Calculations on a (100)-oriented surface of orthorhombic LuFeO3 (8.3 Å slab) with HSE12s yield a CBM depth below vacuum of 3.18 eV.